First-principles data

When Rb₂Pb₂STe₂ [C2/m] is calculated with DFT (PBEsol), the K0 is 16 GPa.
When YCr₂Ga₂C [P4/mmm] is calculated with hybrid DFT (HSE06), the K0 is 124 GPa.
When ScPt2Ga4 [R-3m] is calculated with DFT (PBEsol), the K0 is 136 GPa.
When Ta₂TiSiC₄ [P3m1] is calculated with DFT (PBEsol), the K0 is 201 GPa.